With r2SCAN, we obtain for VRu3Si2 [P-3m1] a formation energy per atom of -0.64 eV/atom.

With r2SCAN, we obtain for orthorhombic Cu1 In3 Si2 [Pca2₁] a formation energy per atom of 0.03 eV/atom.

Calculations on tetragonal Fe4 K1 N4 [I4/m] with r2SCAN yield a formation energy per atom of -0.16 eV/atom.

Calculations on monoclinic bismuth(III) selenide [P2₁/m] with r²SCAN+rVV10 yield a formation energy per atom of -0.43 eV/atom. Experiment gives Bi2Se3 (R-3m) a formation enthalpy of -33.5 kcal/mol, or -0.291 eV/atom (298 K, high-temperature calorimetry).

With r2SCAN, we obtain for MgZnBeO3 [Pbca] a formation energy per atom of -2.46 eV/atom.

Calculations on CaMgFeTe3 [Cm] with r2SCAN yield a formation energy per atom of -0.99 eV/atom.

Calculations on cubic Cu1 Li1 Te1 [F4̄3m] with HSEsol yield a formation energy per atom of -0.70 eV/atom.

With r2SCAN, we obtain for orthorhombic Ge5 Sc2 [Imma] a formation energy per atom of -0.48 eV/atom.

Calculations on monoclinic Fe1 Ga3 O6 [C2/c] with r²SCAN+rVV10 yield a formation energy per atom of -2.01 eV/atom.

With r2SCAN, we obtain for tetragonal Ge1 Hf6 V2 [I4/mcm] a formation energy per atom of -0.09 eV/atom.

Calculations on In3AsS4 [P21/m] (no spin) with r²SCAN+rVV10 yield a formation energy per atom of -0.61 eV/atom.

Calculations on orthorhombic Cu3 Pd1 Sb1 Se5 [P2₁2₁2₁] with r²SCAN+rVV10 yield a formation energy per atom of -0.18 eV/atom.